formula  space group  functional  remark  d_avg (Co site to first-shell neighbours) [Å]
Co6VTiSc4  C2/m  r²SCAN  doubtful  2.817